Calculated properties

Calculations on HF_ads → F_ads + H_ads on Ni₂Al₃(101̄1), Al-terminated with rev-vdW-DF2 yield a F-H distance in the transition state (breaking bond) of 1.08 Å, a magnitude of the transition state's imaginary frequency (rigid slab) of 213 cm-1, a net Bader charge on the adsorbate in the transition state of -0.45 e and a zero-point correction to the forward barrier of -0.08 eV.